HSE06@PBE predicts that a (001)-oriented surface of scheelite WSrO$_4$ (I4$_1$/a) (5.9 Å thick) has an E$_{vac}$ − E$_{VBM}$ of 8.26 eV.
PBEsol gives Cs2NaInCl6 (Fm-3m) a mean atomic volume of 28.8 Å^3/atom.
r2SCAN gives substitutional N on the O site (NO) (site 6 of 6) in monoclinic Ga$_3$InO$_6$ (Cm) (substitution level 1/18) a ΔE$_{sub}$ of 4.47 eV.
PBEsol gives a (001)-oriented surface of lautite (CuAsS) (Pnma) (10.9 Å thick) a work function Φ of 4.84 eV.
PBEsol gives a nanosheet of In$_4$Te$_2$SeS (remark: doubtful: it includes the strain energy of another functional's geometry) a heat of formation of -0.36 eV atom⁻¹.
PBE+D3 gives monoclinic AlGa$_2$As$_3$ (Pm) a computed band gap of 0.86 eV.
r²SCAN0 gives Mg substituting for Sc in Sc2Ti2O7 (C2/m) (16.7% Mg) a computed largest energy gap near the Fermi level of 4.853 eV, a computed gap between the highest occupied and lowest unoccupied levels of 0.000 eV, a net magnetic moment of the simulation cell (spin only) of 1 μB and a max. atomic spin moment m$_s$ of 0.190 μB.
PBE predicts that a (100)-oriented surface of eta2-CuAl (13.9 Å thick) has an E$_{surf}$ of 1.33 J/m2.
PBE gives substitutional C on the N site (C$_{\mathrm{N}}$) (next to 3 Nb and 3 Ta) in hexagonal V$_3$Nb$_2$TaN$_6$ (P-6m2) (dopant: C, 16.7%) a density of electronic states g(E) within roughly 0.4 eV on either side of the Fermi level of 0.335 states/eV per atom.
PBE+D3(BJ) gives the (10-10) surface of wurtzite AlAs (P63mc) (10.5 Å film) a computed minimum direct energy gap of 1.662 eV. Experiment gives bulk AlAs (F-43m) a smallest direct gap of 3.13 eV (Gamma-Gamma).
r2SCAN gives a (100)-oriented surface of tetragonal CuZrSiP (P4/nmm) (7.1 Å thick) (remark: doubtful: it includes the strain energy of another functional's geometry) an E$_{surf}$ of 1.91 J/m2.
LDA predicts that a (010)-oriented surface of orthorhombic MoW$_3$Si$_8$ (Cmmm) (11.8 Å thick) has a work function Φ of 4.65 eV.
LDA predicts that monoclinic AlGa$_3$N$_3$P (Cm) (remark: doubtful: it includes the strain energy of another functional's geometry) has a heat of formation of -0.68 eV atom⁻¹.
r2SCAN gives a (110)-oriented surface of orthorhombic Ni$_2$PtFe (Pmmm) (8.4 Å thick) a density of electronic states g(E) within roughly 0.2 eV on either side of the Fermi level of 0.857 states/eV per atom, a spin polarisation near the Fermi level of -60.27 % and a max. atomic spin moment m$_s$ of 3.266 μB.
PBEsol predicts that substitutional Pb on the P site (PbP) (site 3 of 3) in monoclinic Nb$_3$TaP$_4$ (C2) (substitution level 1/16) has a ΔE$_{sub}$ of 4.71 eV.
PBE gives substitutional Se on the Sb site (SeSb) (site 1 of 4) in trigonal AlGa$_3$Sb$_4$ (P3m1) (substitution level 1/16) a ΔE$_{sub}$ of -0.13 eV.